Computed values

Neutral V_Ti in TaTi₄C₅ (space group No. 87) (calculated in a cell of 30 atoms) was studied in BEEF-vdW, where its average DOS within approximately ±0.4 eV of the Fermi level equals 0.277 states/eV per atom.